amorphous InGaZnO4 of low density (5.24 g/cm³), In atom (bonded to 5 O; 3.12 Å from the defect) at an O vacancy (charge +2; the missing O was bonded to 2 In and 2 Zn; nearest metals Zn at 2.3 Å, Zn at 3.1 Å, In at 3.1 Å and In at 3.2 Å)
functional: r²SCAN
remark: not checked against measurements; a learned potential made the glass; without the cell's charged background, about 0.2 eV higher per unit of positive charge; with the core hole its sign may differ
In 1s BE shift (initial state only) vs. mean In BE of the defect-free film: 0.73 eV
In 1s binding energy shift in the initial-state approximation, relative to the same atom without the defect: -0.38 eV